Simulation summary

formula, space group, case, functional, mean radial displacement of the defect's first coordination shell (positive outward) [angstrom], max. displacement of host atoms [angstrom]
Pt3S2Se4, "P-3m1, trigonal", "neutral selenium monovacancy (site 2 of 2), 36-atom cell", PBE+D3(BJ), -0.024, 0.071
Ta3NbO10, "Pm, monoclinic", "neutral oxygen monovacancy (site 8 of 10), 28-atom cell", GGA-PBEsol, -0.017, 0.157
InGaAlAs3, "Imm2, orthorhombic", "neutral antisite indium on the gallium sublattice, 30-atom cell", GGA-PBE, 0.130, 0.136
YSc3AlInAs6, "Pmm2, orthorhombic", "neutral arsenic monovacancy (site 3 of 6), 24-atom cell", GGA-PBEsol, -0.217, 0.922
Ge2Si, P3m1, "neutral Ge vacancy (site 7 of 8), 36-atom cell", GGA-PBE, -0.256, 0.306
chalcopyrite AgInS2, I-42d, "neutral In-on-Ag antisite, 32-atom cell", GGA-PBEsol, 0.204, 0.211
ZnSe2O5, "Pbcn, orthorhombic", "neutral selenium monovacancy, 32-atom cell", GGA-PBEsol, 0.344, 1.255
Cu2InGaO4, "Pmma, orthorhombic", "neutral copper monovacancy (site 2 of 2), 32-atom cell", r²SCAN, 0.067, 0.067
Be, "P6_3/mmc, hexagonal", "neutral beryllium vacancy, 36-atom cell", GGA-PBE, -0.016, 0.028
WMoP2As2, "Cm, monoclinic", "neutral molybdenum monovacancy, 36-atom cell", GGA-PBEsol, -0.047, 0.124
In2Bi, P63/mmc, "neutral Bi vacancy, 36-atom cell", DFT-LDA, -0.091, 0.213
HfSn2GeO8, "Cmm2, orthorhombic", "neutral oxygen monovacancy (site 1 of 4), 24-atom cell", DFT-LDA, -0.146, 0.608
GaLuO3, "Cm, monoclinic", "neutral lutetium monovacancy (6-fold site), 30-atom cell", GGA-PBEsol, 0.195, 0.369
chalcopyrite AgGaS2, I-42d, "neutral Ag vacancy, 32-atom cell", r²SCAN, -0.128, 0.140
GeSi5N8, R-3m, "neutral Si vacancy (6-fold site), 28-atom cell", GGA-PBEsol, 0.146, 0.258
Ti3AlO6, "R3, rhombohedral", "neutral titanium monovacancy (site 3 of 3), 40-atom cell", GGA-PBEsol, 0.123, 0.159